LiMgH$_3$ [R$\bar{3}$, No. 148], (11$\bar{2}$0) facet, 5.0 Å thick film | WC | E$_{vac}$ − E$_{CBM}$ 2.14 eV
WRhNi$_6$ [I4/mmm, No. 139], (100) facet, 9.1 Å thick film | HISS (remark: doubtful: it includes the strain energy of another functional's geometry) | E$_{surf}$ 1.88 J m⁻²
TiSi$_2$C$_3$ [Imm2, No. 44] | GLLB-SC | calculated E$_g$^dir 2.054 eV
ZrSc$_2$Pt$_3$Zn$_3$ [Amm2, No. 38] | DFT (r2SCAN) | bulk modulus 136 GPa
Pb$_7$Se$_6$Te [C2/m, No. 12] | PET-OMAD-S (machine-learned potential) | lowest zone-center optical phonon frequency (negative if imaginary) 23.15 cm-1
UPS [P4/nmm, No. 129], (100) facet, 5.6 Å thick film | PET-OMat-S (machine-learned potential) | E$_{surf}$ 1.23 J m⁻²
BeZn$_3$Se$_4$ [P$\bar{4}$3m, No. 215], $\mathrm{As_{Se}}$ defect, substituted fraction x = 1/16 | DFT (PBEsol) | ΔE$_{sub}$ 2.06 eV
Ba$_2$Ir$_3$AgSn$_4$ [P$\bar{4}$m2, No. 115] | DFT (r2SCAN) | density of states within about 0.4 eV of the Fermi energy 0.653 states/eV per atom
Ni3N [P6322] | hybrid DFT (HSE06) | density of states within about 0.4 eV of the Fermi energy 0.376 states/eV per atom
Ga6Te2Se3S [Cm], sheet, 1 layer | SCAN+rVV10 (remark: doubtful: it includes the strain energy of another functional's geometry) | formation enthalpy -0.46 eV atom⁻¹
Nb$_2$VW [P4/mmm, No. 123], $\mathrm{Zr_{V}}$ defect, substituted fraction x = 1/8 | DFT (r2SCAN) (remark: not the ground state; doubtful) | lattice constant a 4.548 angstrom | c lattice constant 3.202 angstrom | average distance from the dopant site to its 8 nearest neighbors 2.855 angstrom | ΔV/V (per-atom volumes) 1.412 %
BaZn$_2$Bi$_2$ [I4/mmm, No. 139], (100) facet, 7.5 Å thick film | DFT (PBEsol) | electron work function 3.56 eV
Ta$_2$Co$_3$Ni$_3$Al$_4$ [I4/mmm, No. 139] | DFT (PBEsol) | TaCo$_3$Al$_2$–TaNi$_3$Al$_2$ mixing energy (P4/mmm endmembers as reference) 9.472 meV/atom
Au$_5$In [P2/m, No. 10], $\mathrm{In_{Au}}^{0}$ defect (site 2 of 3), supercell of 36 atoms, under gold-rich conditions | BEEF-vdW (remark: doubtful: it includes the strain energy of another functional's geometry) | E$_{form}$ 0.28 eV
Bi$_4$STe$_2$Se$_3$ [Cm, No. 8] | r2SCAN+D3(BJ) | formation enthalpy -0.36 eV atom⁻¹
Ru2CoNi [R-3m], (11-20) surface, 7.8 Å film | DFT (PBEsol) | total magnetic moment per atom 0.44 μB per atom
Nb$_5$W$_2$ [I4/mmm, No. 139], $\mathrm{V_{W}}^{0}$ defect, 35-atom host supercell | DFT (PBEsol) | density of states within about 0.4 eV of the Fermi energy 1.044 states/eV per atom
Np2Ni2In [P4/mbm] | hybrid DFT (HSE06) (remark: not the ground state) | density of states within about 0.2 eV of the Fermi energy 0.605 states/eV per atom | spin polarization around the Fermi energy 30.37 % | highest spin moment of any atom 3.555 μB
RbSnCl$_3$ [P2$_1$/m, No. 11] | HSEsol | calculated electronic band gap 3.78 eV
Y9In3N2 [P-3m1], Cl substituting for N, 1 in 4 | DFT (r2SCAN) (remark: doubtful) | ΔE$_{sub}$ 1.93 eV
BiAgBaS₃ [P2₁/m], (010) slab, 8.2 Å slab | hybrid DFT (HSE06) | ionization energy 5.28 eV
Ba$_2$TiSnO$_6$ [Fm$\bar{3}$m, No. 225], $\mathrm{Pb_{Ba}}$ defect, substituted fraction x = 1/8 | DFT (PBEsol) | ΔE$_{sub}$ 4.36 eV
Cr3Rh4 [C2/m] | HSE12 | calculated electronic band gap 0.00 eV
ErZn, (110) film, roughly 7 Å in thickness, outermost Er sites occupied by Y | DFT (r2SCAN) | total magnetic moment per atom 0.53 μB per atom
PtPdCuSn [I$\bar{4}$m2, No. 119], $\mathrm{Ga_{Pt}}$ defect, substituted fraction x = 1/8 | SevenNet-0 (machine-learned potential) | ΔE$_{sub}$ 0.61 eV
MoSi [P4/nmm, No. 129], $\mathrm{Si_{Mo}}^{0}$ defect, supercell of 32 atoms, under molybdenum-rich conditions | hybrid DFT (HSE06) (remark: doubtful: it includes the strain energy of another functional's geometry) | E$_{form}$ 3.28 eV
HfZrVS$_6$ [Cm, No. 8], sheet, 1L | r2SCAN+D3(BJ) | total magnetic moment per atom 0.11 μB per atom
Ca$_3$PdIn$_3$Ge$_2$ [P$\bar{6}$2m, No. 189], (10$\bar{1}$0) facet, 6.3 Å thick film | DFT (r2SCAN) | electron work function 3.53 eV
Ba$_3$Se$_2$Po [P$\bar{3}$m1, No. 164], (10$\bar{1}$0) facet, 4.1 Å thick film | DFT (PBEsol) | E$_{surf}$ 0.64 J m⁻²
BaIrAs$_2$ [Cmcm, No. 63], (001) facet, 6.8 Å thick film | hybrid DFT (HSE06) | calculated electronic band gap 0.00 eV
AuSbS$_2$ [P$\bar{1}$, No. 2], (010) facet, 11.6 Å thick film | MGGAC | E$_{vac}$ − E$_{CBM}$ 4.52 eV
Ca$_2$SnTe$_3$ [P$\bar{3}$m1, No. 164] | DFT (PBEsol) | m$_e$* 0.42 m0